ZrF2 (zirconium difluoride) (P-1); r²SCAN; magnetic moment per atom: 0.00 μ_B/atom
MnHf4S8 (F-43m), wavelength: 555, thickness: 200; r2SCAN+rVV10, for the best-conducting or the mean polarisation (remark: above a zero of ε1 at 1.30 eV that is too damped to count); lowest plasmon excitation energy (polarization-averaged or polarized along the best-conducting direction): 19.98 eV
Mn5Sn7 (I4mm); r²SCAN; cell volume per atom: 21.2 A^3/atom
Co6AlGe (P4/mmm); r²SCAN; modulus of rigidity: 96 GPa; Young modulus: 247 GPa